formula & symmetry & theory & remark & heat of formation [eV atom⁻¹] \\
\hline
Co10 Cu1 Ni1 & P3m1 & PET-OMat-S (machine-learned potential) & - & 0.02 \\
O6 Pb2 Sn1 Zr1 & P4/mmm & r2SCAN+rVV10 & doubtful: it includes the strain energy of another functional's geometry & -2.26 \\
Si4 Ti3 Zr1 & Pm & GGA-PBEsol & - & -0.87 \\
O8 V2 W1 & Cm & PBE+U & - & -2.24 \\
Cu1 Nb1 O3 & Cc & GGA-PBEsol & - & -1.96 \\
TaTiRu2 & P4/mmm & GGA-PBE & - & -0.53 \\
Li1 Na1 O6 Ta2 & Amm2 & SevenNet-0 (machine-learned potential) & - & -2.66 \\
Ta1 W1 & Pm$\bar{3}$m & r²SCAN & - & -0.09 \\